With PET-OMat-S+D3(BJ) (machine-learned potential), we obtain for AgZn2GaSe4 (I-42m) (+1.2% uniaxial strain along [110]) (remark: without LO-TO splitting) a highest phonon wavenumber at q = 0 (without LO–TO splitting) of 247 cm-1. With PBEsol, we obtain for Rb2HgSe (Fm-3m) a calculated E_gap of 1.9 eV. Calculations on BaPt2Zn3 (P6/mmm) with r2SCAN yield an average DOS within approximately ±0.2 eV of the Fermi level of 0.364 states/eV per atom, a directionally averaged bare plasma frequency of 5.449 eV, an unscreened plasma energy in the basal plane of 4.260 eV, a c-axis unscreened plasma energy of 7.266 eV, a product of resistivity and electron mean free path, averaged over directions of 13.89 10⁻¹⁶ Ω m² and a ρλ perpendicular to the c-axis of 21.48 10⁻¹⁶ Ω m². With r2SCAN, we obtain for K2HfNbO6 (Fm-3m) an average DOS within approximately ±0.2 eV of the Fermi level of 0.521 states/eV per atom.